Calculated properties

## KSn2 [P6_3/mmc]
r2SCAN results
real dielectric function ε_1(633 nm): -11
imaginary permittivity ε″ at 633 nm: 13

## CoNi5As [P4/mmm]
r2SCAN results
ΔE_f: -0.05 eV per atom

## magnetoplumbite-type SrGa12O19
r2SCAN results
bulk modulus B_0: 197 GPa

## ZnAl2Se2S2 [C2]
r2SCAN shifted to the HSE06 gap results
long-wavelength refractive index: 2.28
high-frequency dielectric constant: 5.21
refractive index at 589 nm: 2.38
double refraction at long wavelengths: 0.022
birefringence (λ = 589 nm): 0.029
Abbe number V_d: 19